Calculated properties

RuSi [Pm$\bar{3}$m], vacancy-mediated aluminum diffusion, Si-site species + V_Si pair, chemical-potential range cut off by elemental precipitation or spontaneous vacancies, stability against other compounds not imposed by RPBE on r2SCAN geometries (remark: the same calculation in r2SCAN missed its lab check; diffusion in real samples may be far faster) → activation energy of diffusion with equilibrium vacancies (Ru-rich) 2.41 eV, activation energy of diffusion with equilibrium vacancies (Si-rich) 2.88 eV